Calculated properties

* second transition state in the aqueous cleavage of the Si-N bond of Si(SiH3)(NH2)2-NHSiH3 (a cluster model of silicon-rich nitride) by acid hydrolysis with H3O⁺, 3 further explicit waters, etchant at 1 mol/L, associative path; at this point: H transfer: B3LYP-D4/C-PCM interatomic distance r(Si-N) for the bond to the departing group 1.738 Å, imag. freq. (abs. value) 272 cm-1
* the second transition state in the aqueous cleavage of the Si-N bond of Si(NHSiH3)(OH)2-NHSiH3 (a cluster model of silicon nitride) by H3PO4, 3 further explicit waters, etchant at 1 mol/L, associative path; at this point: Si-N breaks: B3LYP-D4/C-PCM interatomic distance r(Si-N) for the bond to the departing group 2.595 Å, imag. freq. (abs. value) 103 cm-1
* gaseous Si(NCO)⁻, triplet, anion of: (isocyanato)silicon: ωB97X-D3(BJ) Si–N interatomic distance 1.819 Å
* first intermediate in the aqueous cleavage of the Si-N bond of Si(CH2SiH3)(OH)2-NHSiH3 (a cluster model of SiCN) by F⁻, 3 further explicit waters, etchant at 1 mol/L, associative path; at this point: adduct: B3LYP-D4/C-PCM interatomic distance r(Si-N) for the bond to the departing group 1.760 Å, new-bond length d(Si–F) 1.801 Å, entering group–reaction centre–leaving group bond angle 86 °